Simulation summary

When the hexagonal Pt2Pb3(0001) surface in P6_3/mmc is calculated with PET-MAD (on structures that it relaxed, not DFT), the H2S dissociation barrier starting from the gas-phase molecule, with energies and relaxed structures from a machine-learned interatomic potential is 0.00 eV and the activation energy for H2S* dissociation (ML potential energies and geometries) is 0.14 eV.